Calculated properties

[r2SCAN+SOC] HfZrCN (space group I-4m2): DOS within ~0.4 eV of E_F = 0.230 states/eV per atom
[OFR2] ZnPtBa (space group P6₃/mmc), neutral platinum monovacancy, simulation box of 24 atoms: DOS within ~0.4 eV of E_F = 0.467 states/eV per atom
[TM] Sn₂TaS₄Se₂ (space group P1): DOS within ~0.4 eV of E_F = 0.243 states/eV per atom
[DFT-PBEsol] CdLiRb₂F₆ (space group Fm3̄m), neutral fluorine interstitial, simulation box of 40 atoms (remark: doubtful: the average over energy may be far from the value at the Fermi level itself, and can even change the other way): DOS within ~0.4 eV of E_F = 0.476 states/eV per atom
[DFT-r2SCAN] ZnSc₂La (space group P4/mmm), scandium-site zirconium, 1/16 substitution: DOS within ~0.4 eV of E_F = 1.113 states/eV per atom
[DFT-PBEsol] AlPd₂Pt (space group I4/mcm), platinum-site gallium, 1/8 substitution: DOS within ~0.4 eV of E_F = 0.482 states/eV per atom
[vdW-DF3-opt2] Al₈Rh₂NiCoIr₂ (space group Imm2): DOS within ~0.4 eV of E_F = 0.411 states/eV per atom
[DFT-PBEsol] ordered Ba₀.₅Ca₀.₅Au (space group P4/mmm), barium-site rubidium, 1/8 substitution: DOS within ~0.4 eV of E_F = 0.618 states/eV per atom
[revTPSS] hexagonal TiB₂, titanium-site lanthanum, 1/8 substitution: DOS within ~0.4 eV of E_F = 0.172 states/eV per atom
[r2SCAN+SOC] Al₃Pd₄La₂Si (space group P4̄m2): DOS within ~0.4 eV of E_F = 0.575 states/eV per atom
[DFT-HSE06] ordered Y₄Ge₂.₅Sn₀.₅ (space group I4̄): DOS within ~0.4 eV of E_F = 0.338 states/eV per atom
[SG4] TaZrC₂ (space group P3m1), tantalum-site lead (site 2 of 3), 1/9 substitution: DOS within ~0.4 eV of E_F = 0.285 states/eV per atom
[SCAN+rVV10] Pt₃SrP (space group C2/m), neutral platinum interstitial, simulation box of 30 atoms: DOS within ~0.4 eV of E_F = 0.293 states/eV per atom
[DFT-HSE06] Ti₄BaO₆ (space group P4/mmm), neutral oxygen monovacancy (4-fold site), simulation box of 33 atoms: DOS within ~0.4 eV of E_F = 0.340 states/eV per atom
[DFT (LDA)] Pd12AuIn3 (space group P4/mmm), neutral In vacancy (site 1 of 2), 32-atom cell: DOS within ~0.4 eV of E_F = 0.942 states/eV per atom
[HSE12] Cu₇Ag (space group Cmmm), neutral silver on the copper site (site 2 of 3), simulation box of 32 atoms: DOS within ~0.4 eV of E_F = 0.203 states/eV per atom
[DFT-HSE06] Pd₂SrP₄ (space group I4/mmm): DOS within ~0.4 eV of E_F = 0.119 states/eV per atom, Voigt–Reuss–Hill shear modulus = 41.12 GPa, polycrystalline Young's modulus (Hill) = 108.4 GPa, elastic stiffness constant C11 = 197.4 GPa, elastic stiffness constant C12 = 39.46 GPa, elastic stiffness constant C13 = 63.57 GPa
[HISS] ZnC (space group P6₃/mmc), zinc-site gallium, doped with 6.25% gallium: DOS within ~0.4 eV of E_F = 0.111 states/eV per atom
[vdW-DF3-opt1] W₄NbTiN₆ (space group Pmm2), neutral tungsten monovacancy (site 1 of 2), simulation box of 48 atoms: DOS within ~0.4 eV of E_F = 0.313 states/eV per atom
[GAM] Co3Ga (space group Fm-3m), Ir substituting for Co (next to 8 Co), 1 in 24: DOS within ~0.4 eV of E_F = 1.161 states/eV per atom, spin polarization near E_F = -70.49 %, max. atomic spin moment m_s = 1.932 μB
[DFT-PBEsol] Ga₉Zn₃Sr (space group P1̄), neutral gallium monovacancy (6-fold site), simulation box of 26 atoms: DOS within ~0.4 eV of E_F = 0.368 states/eV per atom
[BEEF-vdW] famatinite (Cu₃SbS₄), copper-site lead (site 2 of 2), 1/12 substitution: DOS within ~0.4 eV of E_F = 0.364 states/eV per atom
[rVV10] ZrTiSeTe3 (space group Pm): DOS within ~0.4 eV of E_F = 0.475 states/eV per atom, Voigt–Reuss–Hill shear modulus = 18.90 GPa, polycrystalline Young's modulus (Hill) = 47.15 GPa, Poisson's ratio (Hill) = 0.247
[DFT-PBEsol] BiSc₄Te₃ (space group I4/mmm), bismuth-site indium, 1/4 substitution: DOS within ~0.4 eV of E_F = 0.616 states/eV per atom
[MS-PBEl] A15 Mo₃Ge: DOS within ~0.4 eV of E_F = 0.494 states/eV per atom
[DFT-r2SCAN] LaZr2NiN4 (space group Cmcm): DOS within ~0.4 eV of E_F = 0.359 states/eV per atom
[DFT (LDA)] Zn₂PtBa₂ (space group C2/m), platinum-site palladium, 1/6 substitution: DOS within ~0.4 eV of E_F = 0.610 states/eV per atom
[DFT-PBEsol] MgHf5N6 (space group C2/m): DOS within ~0.4 eV of E_F = 0.224 states/eV per atom, Voigt–Reuss–Hill shear modulus = 184.6 GPa, polycrystalline Young's modulus (Hill) = 450.3 GPa, Poisson's ratio (Hill) = 0.220, longitudinal sound velocity v_l (polycrystalline) = 6.430 km/s, transverse elastic wave velocity in the polycrystal = 3.854 km/s
[DFT-HSE06] Fe₃Ge (space group Pm3̄m), iron-site gallium, 1/24 substitution: DOS within ~0.4 eV of E_F = 0.281 states/eV per atom, spin polarization near E_F = -22.77 %, net μ_spin per cell = 65.42 μB, max. atomic spin moment m_s = 3.033 μB
[BEEF-vdW] ordered Hf₀.₈₇₅Ti₀.₁₂₅C (space group C2/m), hafnium-site scandium (site 4 of 4), doped with 14.3% scandium: DOS within ~0.4 eV of E_F = 0.208 states/eV per atom
[v2-sregTM] Hf3Ta3W2C8 (space group P2/m): DOS within ~0.4 eV of E_F = 0.297 states/eV per atom
[DFT-r2SCAN] AlB2-type ZrB₂, zirconium-site vanadium, 1/8 substitution: DOS within ~0.4 eV of E_F = 0.172 states/eV per atom